{"compound": "W2Si", "space_group": "Fddd", "system": "Al substituting for Si, 1 in 12", "method": "PBEsol", "density of states within about 0.4 eV of the Fermi energy [states/eV per atom]": 0.503}
{"compound": "TiNi9Zn2", "space_group": "#123", "system": "neutral zinc vacancy (V_Zn), calculated in a cell of 48 atoms", "method": "r²SCAN+rVV10", "density of states within about 0.4 eV of the Fermi energy [states/eV per atom]": 0.763, "spin polarization near the Fermi level [%]": -54.92, "largest on-site spin moment [Bohr magnetons]": 0.608}